When N trapped at a vacancy in Ag (Fm-3m) (N next to 5 Ag) is calculated with r2SCAN+rVV10 on rescaled r2SCAN geometries (remark: not checked against measurements; a site further from the vacancy may bind it more), the binding energy E_b between the vacancy and the N interstitial (zero-point vibrations omitted, positive if binding is favourable) is 0.11 eV and the zero-point-corrected vacancy binding energy E_bind of interstitial N (ZPE from r2SCAN, positive when binding is favorable) is 0.12 eV.